Simulation summary

[a collision-limit estimate on PBE0-D3(BJ)] gas-phase reaction [Sr(NEt2)2]2 → 2 Sr(NEt2)2 (remark: not checked against measurements): log10 of an upper bound on the high-pressure rate constant in s⁻¹ at 200 °C = -3.0, log10 of an upper bound on the high-pressure rate constant in s⁻¹ at 300 °C = 1.3, log10 of an upper bound on the high-pressure rate constant in s⁻¹ at 400 °C = 4.2
[a collision-limit estimate on ωB97M(2)//PBE0-D3(BJ)] the gas-phase reaction InMe2(SiH3) → InMe(SiH3) + Me (remark: not checked against measurements): log10 of an upper bound on the high-pressure rate constant in s⁻¹ at 200 °C = -11.5, log10 of an upper bound on the high-pressure rate constant in s⁻¹ at 300 °C = -6.3, log10 of an upper bound on the high-pressure rate constant in s⁻¹ at 400 °C = -2.7
[a collision-limit estimate on PBE0-D3(BJ)] gas-phase reaction Ga(SiH3)Cl2 → Ga(SiH3)Cl + Cl (remark: not checked against measurements): log10 of an upper bound on the high-pressure rate constant in s⁻¹ at 200 °C = -28.0, log10 of an upper bound on the high-pressure rate constant in s⁻¹ at 300 °C = -20.1, log10 of an upper bound on the high-pressure rate constant in s⁻¹ at 400 °C = -14.5
[a collision-limit estimate on r2SCAN-D4//PBE0-D3(BJ)] gas-phase reaction Ir(C5Me5)(CO)2 → Ir(CO)2 + C5Me5 (remark: not checked against measurements; spin-orbit coupling is treated only roughly): log10 of an upper bound on the high-pressure rate constant in s⁻¹ at 200 °C = -22.3, log10 of an upper bound on the high-pressure rate constant in s⁻¹ at 300 °C = -15.1, log10 of an upper bound on the high-pressure rate constant in s⁻¹ at 400 °C = -10.0
[a collision-limit estimate on ωB97M-V//PBE0-D3(BJ)] gas-phase reaction Ti(C5Me5)H3 → Ti(C5Me5)H2 + H (remark: not checked against measurements; a structure keeps a stray imaginary mode): log10 of an upper bound on the high-pressure rate constant in s⁻¹ at 200 °C = -8.6, log10 of an upper bound on the high-pressure rate constant in s⁻¹ at 300 °C = -4.1, log10 of an upper bound on the high-pressure rate constant in s⁻¹ at 400 °C = -0.9
[a collision-limit estimate on ωB97M(2)//PBE0-D3(BJ)] gas-phase reaction Pt(C5Me5)2 → Pt(C5Me5) + C5Me5 (remark: not checked against measurements; far from the other functionals): log10 of an upper bound on the high-pressure rate constant in s⁻¹ at 200 °C = -20.3, log10 of an upper bound on the high-pressure rate constant in s⁻¹ at 300 °C = -13.1, log10 of an upper bound on the high-pressure rate constant in s⁻¹ at 400 °C = -8.1